Calculated properties

## β-Ga2O3 [C2/m], C on O's site next to N on O's site, charge +1, on the O site with 3 Ga at 1.84 to 1.94 Å, atom: Ga with 3 O at 1.82 to 1.88 Å and 1 C at 1.96 Å, 2.0 Å from the defect
r²SCAN results
ground-state partial charge on gallium from Bader analysis: 1.69 e
shift in the QTAIM atomic charge of Ga from its value in the defect-free crystal: -0.22 e

## bare a-InGaZnO4 surface, surface Ga atom (bonded to 4 O, and to F of the adsorbate; 0.9 Å below the adsorbate-free surface's top heavy atom) beside reacted XeF2 (split into Xe (on Zn) and 2 × F (on Ga)), coverage 0.86 per nm²
r2SCAN on r2SCAN+rVV10 geometries results
remark: one small patch, and a learned potential made the glass; other products may be lower
initial-state Bader charge of Ga (no core hole): 2.00 e
net Bader charge of the core-ionized gallium atom, core-hole charge included: 2.42 e

## hexagonal GaN, As_N-F_N pair, charge 0
r²SCAN results
Bader charge on a single Ga atom at 1.8 Å from the defect centre: 0.87 e
q_Bader(Ga) averaged over 2 atoms 2.5 Å from the defect center: 1.67 e
Bader charge on a single N atom at 2.6 Å from the defect centre: -1.60 e
q_Bader(Ga) averaged over 2 atoms 2.7 Å from the defect center: 1.41 e
q_Bader(N) averaged over 2 atoms 3.2 Å from the defect center: -1.61 e
Bader charge on a single N atom at 3.3 Å from the defect centre: -1.60 e

## bare GaAs(110), Ga atom (in C2H6Ga; bonded to 2 C, and to As of the surface) of reacted GaMe3 (split into C2H6Ga (on As) and CH3 (on Ga)), coverage 0.74 per nm²
r2SCAN on r2SCAN+rVV10 geometries results
remark: other products may be lower
initial-state Bader charge of Ga (no core hole): 1.09 e
net Bader charge of the core-ionized gallium atom, core-hole charge included: 1.16 e
gain in QTAIM electron population of the adsorbate due to the core hole (exaggerates the charge transfer): 0.56